DFT results

formula	symmetry	system	theory	remark	result
Cd3HgS3Se	Amm2	neutral Hg antisite on the Se site (Hg_Se), simulation box of 32 atoms	HSE06	doubtful: the moment doesn't fit the electron count, so bands are partly filled on this k-mesh	calculated widest gap near the Fermi level 1.510 eV; calculated gap between filled and empty levels 0.000 eV; net spin moment of the cell 1.5 μB; largest spin moment on one atom 0.165 μB
(0001)-oriented MgGa2 surface	P63/mmc	slab thickness = 13.6 Å	PBEsol	doubtful	density of states within about 0.2 eV of the Fermi level 0.462 states/eV per atom
PdAu5InSb	Amm2	-	MS1	-	volume 17.9 Å³ per atom
TaSn3SSe7	Pm	-	HSE06+D3(BJ)	-	density of states within about 0.4 eV of the Fermi level 0.133 states/eV per atom
Fe3Al2Si3	P-1	Fe-site Re (Re_Fe) (8-fold site), 1 out of 18	r2SCAN	-	lattice constant a 4.589 Å; lattice constant b 6.281 Å; lattice constant c 7.419 Å; mean distance from the doped site to its 8 nearest neighbours 2.500 Å; change in volume per atom 1.306 %
fluorite-type CoSi2	Fm-3m	Si-site Ti (Ti_Si), 1 out of 16	LDA	-	density of states within about 0.4 eV of the Fermi level 0.406 states/eV per atom
(11-20)-oriented VTi3C3N surface	R3m	slab thickness = 4.5 Å	HISS	-	calculated band gap 0.00 eV
Co2Ni	-	thin film exposing the (001) face, film thickness ~10 Å, {100}-oriented with respect to the parent cubic axes, Fe in place of the outermost Co	PBEsol+DMFT	-	largest lasting moment of a d shell in the paramagnet 2.640 μB; largest instantaneous moment of a d shell 2.825 μB